| Formula | Space group | System | Method | Remark | Result |
|---|---|---|---|---|---|
| Mo(110), with half a layer of O in threefold hollows (2×1) | - | N atom (bonded to 3 H, and to Mo of the surface) of intact adsorbed NH3, coverage 0.89 per nm² | r²SCAN+rVV10 | - | d(N–H) 1.02 Å; length of the N-Mo bond to the substrate 2.30 Å; height above the topmost non-hydrogen atom of the adsorbate-free surface 1.2 Å |
| wurtzite AlN with B on 8.33% of the cation sites | - | (0001) film at -2% biaxial strain, one quasi-random Al44B4N48 cell | HSE06 on r²SCAN+rVV10 geometries | this method missed its lab check | calculated electronic band gap (counting any defect levels) 6.03 eV |
| Cu₂Cd Laves phase | P6₃/mmc | relaxed using the r2SCAN functional | r²SCAN | - | areal ballistic conductance for transport normal to the (0001) plane 0.699 ×10¹⁵ S/m²; areal ballistic conductance for transport normal to the (101̄0) plane 0.803 ×10¹⁵ S/m²; areal ballistic conductance for transport normal to the (112̄0) plane 0.830 ×10¹⁵ S/m²; areal ballistic conductance for transport normal to the (101̄1) plane 0.792 ×10¹⁵ S/m² |
| monoclinic HfO₂ | P2₁/c | Cu incorporated on the Hf sublattice | r²SCAN with HSE06 band edges | such peaks were too low in GaN; this method missed its lab check on levels | emission maximum assuming radiative electron capture by a center of charge -1 2.79 eV |
| InGaZnO₄ (amorphous, quench rate = 3 K/ps) | - | O atom (bonded to 3 In and 1 Zn; 3.54 Å from the defect) at an O vacancy (charge 0; the missing O was bonded to 2 In and 1 Ga; nearest metals Ga at 1.6 Å, In at 1.8 Å, In at 2.4 Å, Ga at 3.3 Å and Zn at 3.4 Å) | HSE06 on r²SCAN geometries | such values missed their lab check; a learned potential made the glass | ¹⁷O NMR quadrupolar coupling parameter C_Q -2.56 MHz |
| a bilayer of α-In2Se3 (fourfold side up) on α-In2Se3 (fourfold side down) sliding from AbBcA BaCcB to AbBcA CbAaC stacking | - | at -4% biaxial strain, sites lettered from the bottom, anions in capitals | rev-vdW-DF2 | not checked against measurements; a layer's own planes slip at some shifts, so it may keep its form only by symmetry; sensitive to the choice of valence shells | E_DW (shear wall, FK model) 0.629 eV/nm; tensile domain wall energy (Frenkel-Kontorova model) 1.204 eV/nm; tensile soliton width (Frenkel-Kontorova model) 6.91 nm |
| near-interface Si dangling bond backed by three Si, Si₂N₂O on Si(001) | - | 1.0 Å into the Si from interface 2, total charge +1, reaction: Si-H + H in a bond of the channel → bare Si + H2 | HISS | one path at one site in one model; the H2 is bound to the site; the same calculation in HSE06 missed its lab check | backward barrier 0.37 eV |
| CaCd₂ | P6₃/mmc | relaxed using the r2SCAN functional | r²SCAN + Boltzmann transport with a constant mean free path | this method missed its lab check | effective carrier density derived from the magnitude of the averaged Hall coefficient at 295 K 0.749 ×10²² cm⁻³; Hall mobility μ_H at 295 K per nanometer of mean free path 4.51 cm²/Vs |
| β-Si₃N₄ | P6₃/m | vacant N site, charge -3, on the N site with 3 Si at 1.73 to 1.74 Å, atom: Si with 3 N at 1.82 to 1.97 Å and 2 Si at 2.44 Å, 1.3 Å from the defect | r²SCAN | the vacancy's electrons may be shared out unevenly | Si Bader charge q (ground state) 1.58 e; change in Si Bader charge relative to the perfect crystal -1.50 e |
| the gas-phase dissociative electron attachment e⁻ + InMe2(NCO) → InMe(NCO) + CH3⁻ | - | - | PBE0-D3(BJ)//ωB97X-D3(BJ) | not checked against measurements | thermochemical reaction threshold ΔE(0 K) 2.65 eV |
| N–Ba pair (neutral atoms, isolated) | - | head-on approach along the lowest potential curve found, at the stated c.m. energy | scalar-relativistic MP2 | not checked against measurements; less sure, as one determinant describes the pair poorly | distance of closest approach at 3000 eV 0.2964 Å |
| short-circuited Ag(001)/BaTiO₃(001)/Ag(001) capacitor with a tetragonal P4mm film | - | 16 cation planes thick, ending in TiO2 below and BaO above, fcc Ag strained to fit the film, abrupt single-domain model | r²SCAN+rVV10 | not checked against measurements | lower principal misfit strain in the electrode fitted to the film (+ tensile, − compressive) -2.9 %; algebraically larger principal strain of the electrode made commensurate with the film (compression negative) -2.9 % |